DFT results

When BaIrNiAs2 (space group I-4m2, no. 119) is calculated with PBEsol+DMFT, the maximum PM-phase persistent d-shell moment is 0.154 Bohr magnetons, the maximum short-time (τ = 0) d-shell moment is 1.006 Bohr magnetons and the m*/m_band is 1.175.
When a neutral oxygen monovacancy (3-fold site) in Sc6ReO12 (space group R-3, no. 148) (38-atom host supercell) is calculated with PBEsol (remark: doubtful: the cell isn't fully relaxed), the net spin magnetic moment per cell is 4 Bohr magnetons and the largest single-site spin moment (m_max) is 1.052 Bohr magnetons.